## ScAl2InO6 [Cm]
DFT-LDA results
volume per atom: 11 Å³ per atom